Compound, Symmetry, Method, Mean distance from the Sn site to its first shell of neighbours [Å]
monoclinic Sn₅S₂Te₃, No. 8, r2SCAN, 3.088